LDA run on fluorite-type Al2Cu, zinc incorporated on the aluminum sublattice (ZnAl), 1-in-16 replacement finished: density of states within about 0.4 eV of the Fermi level = 0.279 states/eV per atom
r²SCAN run on orthorhombic platinum silicide in Pnma, No. 62, germanium incorporated on the silicon sublattice (GeSi), Ge doping level: 25% finished: density of states within about 0.4 eV of the Fermi level = 0.226 states/eV per atom
optB88-vdW run on Nb2S3Te in P3m1, No. 156 (remark: doubtful) finished: density of states within about 0.4 eV of the Fermi level = 0.758 states/eV per atom
GGA-PBEsol run on Co6TaW in P-6m2, No. 187, platinum incorporated on the cobalt sublattice (PtCo) (site 1 of 2), Pt doping level: 5.56% finished: density of states within about 0.4 eV of the Fermi level = 0.879 states/eV per atom, spin polarisation near the Fermi level = -5.38 %, net spin moment of the cell = 3.28 μB, largest spin moment on one atom = 0.264 μB